Computed values

ordered Mg₀.₄Cd₀.₆S₀.₆Se₀.₄ (R3m), +3% biaxial strain in the (0001) plane; HSE06 hybrid DFT (remark: without LO-TO splitting); highest Γ-point phonon frequency: 357 cm⁻¹
ordered Mg₀.₅Hg₀.₅GeAs₂ (I4̄); PET-OMAD-S (machine-learned potential); atomic volume: 25 Å^3/atom